DFT results

the reaction WBr4* → WBr3* + Br* on Si-terminated tetragonal WSi2(112) by rev-vdW-DF2 (remark: the saddle has no imaginary mode on a rigid slab; the saddle is mainly another motion than the bond's breaking; further bonds break past the saddle) => length of the breaking W-Br bond in the transition state 2.88 Å, net adsorbate charge at the transition state from Bader analysis -1.06 e, zero-point vibrational energy correction to the forward reaction barrier -0.01 eV